Calculated properties

Formula	Case	Theory	Remark	ΔBE(Hf 4f7/2) vs. the substrate peak [eV]	Initial-state Hf 4f7/2 chemical shift referenced to the substrate signal [eV]	Relaxation contribution to the Hf 4f7/2 chemical shift with respect to the substrate peak [eV]
bare, unpassivated (001) surface of the monoclinic polymorph of HfO2	surface Hf atom (bonded to 5 O; 0.9 Å below the surface's top heavy atom; one of 4 alike)	r²SCAN ΔSCF on r²SCAN+rVV10 geometries	its lab check passed, but had no case like this; the surface is metastable, as it has a lower form; less sure for a transition metal in a compound	0.03	-0.18	0.21